DFT results

WC-type molybdenum monocarbide, rhodium substituting for molybdenum, substituted fraction x = 1/18
functional: HSE06
density of states within about 0.4 eV of the Fermi level: 0.158 states/eV per atom

CaSc2Cu9 (C2/m), neutral Sc vacancy, 36-atom cell, from the pure elements
functional: PBEsol
defect formation energy: 2.0 eV

ordered Mg0.5Cd2.5Ga (Amm2)
functional: PBEsol
remark: doubtful: the cell and its end members may not have kept one structure
energy of mixing from Mg3Ga and Cd3Ga in the Cmcm structure: -21.48 meV/atom

ScLuO2 (R-3m), (11-20)-oriented surface, thickness t = 5.2 Å
functional: PBEsol
work function: 2.9 eV

TaMoN (P4/nmm), As substituting for N, 12.5% As
functional: AM05
density of states within about 0.4 eV of the Fermi level: 0.264 states/eV per atom

Ti2TaZn (P4/mmm), (110) surface, 6.8 Å film
functional: PBEsol
remark: doubtful: the cells may differ in a second way, such as a distortion that only some of them made, so their differences needn't come from the stated change
density of states within about 0.2 eV of the Fermi level: 1.132 states/eV per atom

IrRu2Sc3 (P-3m1)
functional: r2SCAN+SOC
remark: doubtful: it includes the strain energy of another functional's geometry
energy of formation: -0.8 eV/atom

Mg3La4Y (P4/mmm), (110) surface, 13.6 Å film
functional: HSEsol
computed band gap: 0.0 eV

AgTi2 (I4/mmm), sodium substituting for silver, substituted fraction x = 1/9
functional: r²SCAN
density of states within about 0.4 eV of the Fermi level: 0.788 states/eV per atom

Pt3Fe2V, (110) thin film, film thickness ca. 8 Å, Miller indices {110} in the underlying tetragonal lattice, Co substitution at the outermost Fe positions
functional: PBEsol
remark: doubtful
work function: 4.9 eV

Ga7Cu5Sc (Cm), zinc substituting for gallium (next to 4 Cu, 9 Ga and 1 Sc), substituted fraction x = 1/14
functional: LDA
density of states within about 0.4 eV of the Fermi level: 0.264 states/eV per atom

Au4PtFe (C2/m)
functional: PBEsol+DMFT
largest lasting moment of a d shell in the paramagnet: 2.807 μB
largest instantaneous moment of a d shell: 2.897 μB

YInO3 (yttrium indium oxide) (P6_3cm), lead substituting for indium, substituted fraction x = 1/6
functional: r2SCAN+rVV10
substitution energy: 2.7 eV

MnPd4Cu4, (110) film, about 11 Å thick (on the ordered crystal's own axes), with Au for the outermost Cu
functional: PBEsol
net moment: 0.5 μB/atom

CoRh4V4 (I4/mmm), (001)-oriented surface, thickness t = 5.5 Å
functional: PBEsol
density of states within about 0.2 eV of the Fermi level: 1.351 states/eV per atom
spin polarisation near the Fermi level: 33.19 %
largest spin moment on one atom: 0.985 μB

ordered Al0.75In0.25P0.25As0.25Sb0.5 (Amm2)
functional: PET-OMat-S (machine-learned potential)
volume: 27 Å³/atom

In4Au3Sb2 (P3m1), neutral antimony vacancy (10-fold site), 36-site supercell, all Δμ = 0 relative to the elemental phases
functional: HSE06
remark: doubtful: it includes the strain energy of another functional's geometry
defect formation energy: 0.3 eV

InCuCoSc (F-43m), neutral indium vacancy, 32 atoms/cell
functional: PBEsol
mean outward shift of the defect site's first shell of neighbours: -0.105 Å
largest shift of a host atom: 0.122 Å

monoclinic indium vanadate (C2/m), iridium substituting for vanadium (site 1 of 2), substituted fraction x = 1/4
functional: r²SCAN
remark: doubtful: the result may have an error that comes from the set-up or the analysis
largest spin moment on one atom: 0.803 μB

ThCr2Si2-type Co2SrSi2
functional: OFR2
density of states within about 0.2 eV of the Fermi level: 0.398 states/eV per atom

tetragonal rutile tin dioxide, palladium substituting for tin, 25% Pd-doped
functional: HSE06
computed widest gap near the Fermi level: 1.837 eV
computed gap between filled and empty levels: 1.837 eV
experimental value: SnO2 (P42/mnm): band gap 3.7 eV (n-type)

Sn3Pd2 (P6_3/mmc)
functional: PET-OMat-S (machine-learned potential)
bulk modulus: 83 GPa

NbHf4C5 (I4/m), (100)-oriented surface, thickness t = 14.5 Å
functional: r2SCAN+SOC
work function: 3.6 eV

TlHf2C (P6_3/mmc), indium substituting for thallium, substituted fraction x = 1/8
functional: r²SCAN
density of states within about 0.4 eV of the Fermi level: 0.242 states/eV per atom